Computed values

Crystal & Space group & Method & Result \\
\hline
CrGe$_2$TiVZr & P2$_1$/m & DFT-r2SCAN & magnetic moment per atom 0.0 Bohr magnetons per atom \\
Ga5Ge2 & Cmc21 & DFT-r2SCAN & crystallographic density D$_x$ 5.08 g cm⁻³; decomposition energy (negative if stable) 7 meV atom⁻¹; cohesive energy of the solid 3.13 eV/atom \\
La$_3$O$_6$Ti & F$\bar{4}$3m & r2SCAN+U & crystallographic density D$_x$ 4.66 g cm⁻³; decomposition energy (negative if stable) 353 meV atom⁻¹; total DOS at the Fermi energy 0.64 per eV per atom \\
FeSi3P5 & P63/mmc & r2SCAN+rVV10 & volume per atom 17 Å3/atom \\
BClK$_4$N$_2$ & P2$_1$/m & DFT-r2SCAN & computed minimum direct band gap 1.33 eV \\
BiLuO$_6$Sn & Pna2$_1$ & r2SCAN+rVV10 & formation enthalpy -2.1 eV/atom \\
FeRhSb(2 1 1) surface & F$\bar{4}$3m & DFT-r2SCAN & specific surface energy 1.3 J/m² \\
Ni$_2$O$_6$W & P312 & r2SCAN+U & volume per atom 10 Å3/atom \\
Cd$_5$SSe$_4$ & P3m1 & r2SCAN+rVV10 & magnetic moment per atom 0.0 Bohr magnetons per atom \\
Ba$_3$Ir$_2$O$_{12}$Sc$_2$ & Pn$\bar{3}$m & DFT-HSE06 & computed minimum direct band gap 1.23 eV \\
K$_2$Se$_3$Sn$_2$ & Pmmn & rev-vdW-DF2 & formation enthalpy -0.7 eV/atom \\
BaIrLuO$_6$Rb & F$\bar{4}$3m & DFT-r2SCAN & bulk modulus 148 GPa \\